With r2SCAN+rVV10//rev-vdW-DF2, we obtain for the reaction Ti(CH3)2(Cp)* → Ti(CH3)2* + (Cp)* on Si-terminated C54-TiSi2(111) (remark: the same calculation in rev-vdW-DF2 missed its lab check; the path may rise further; only an estimate, as no saddle converged) an activation barrier relative to the adsorbed reactant of 1.19 eV.

With rev-vdW-DF2, we obtain for the elementary step Mo(CO)4* + * → Mo(CO)3* + CO* on tetragonal MoSi2(112) with Si termination (remark: this method missed its lab check) an activation barrier relative to the adsorbed reactant of 0.97 eV.

Calculations on dissociation of adsorbed H2O2 into 2 adsorbed OH on Rh(111) with RPBE//rev-vdW-DF2 (remark: the saddle is mainly another motion than the bond's breaking) yield an activation barrier relative to the adsorbed reactant of 0.10 eV and a transition-state energy relative to the gas-phase reactant of 0.03 eV.

With r2SCAN+rVV10//rev-vdW-DF2, we obtain for the surface reaction Mo(NH3)Br3(ads) → Mo(NH2)Br3(ads) + H(ads) on the Mo/N-terminated (001) plane of β-Mo2N (remark: the same calculation in rev-vdW-DF2 missed its lab check; may include the slab's own magnetism; the barrier may be far too high, as the path may not begin at the reactant's lowest pose) an activation barrier relative to the adsorbed reactant of 0.63 eV.

With r2SCAN+rVV10//rev-vdW-DF2, we obtain for decomposition of adsorbed Al(CH3)Cl2 to adsorbed AlCl2 and adsorbed CH3 on Al/Ni-terminated NiAl(110) (remark: the same calculation in rev-vdW-DF2 missed its lab check) an activation barrier relative to the adsorbed reactant of 0.73 eV and a transition-state energy relative to the gas-phase reactant of -0.96 eV.

Calculations on chlorine transfer from adsorbed SiCl2N(CH3)2 to the Si-terminated TiSi(210) surface (b < c < a setting) to form adsorbed SiClN(CH3)2 with RPBE//rev-vdW-DF2 yield an activation barrier relative to the adsorbed reactant of 0.03 eV.

Calculations on CNH2(ads) → CNH(ads) + H(ads) on Al-terminated RuAl(100) with r2SCAN+rVV10//rev-vdW-DF2 (remark: the same calculation in rev-vdW-DF2 missed its lab check) yield an activation barrier relative to the adsorbed reactant of 1.02 eV.

With r2SCAN+rVV10//rev-vdW-DF2, we obtain for the reaction CH3OH* → CH3O* + H* on Mo(110) precovered with 7.1 F per nm² (1.12 nm² cell) (remark: the same calculation in rev-vdW-DF2 missed its lab check on clean surfaces' barriers; the barrier may be too high, as the path starts above the reactants' lowest state; the layer rearranges into a higher form than its reference, and a lower one may exist) an activation barrier relative to the adsorbed reactant of 0.62 eV, a reverse barrier height, Eb,rev, from products at infinite separation on the surface of 1.86 eV and an ETS(covered) − ETS(clean), both relative to the gas phase of 0.22 eV.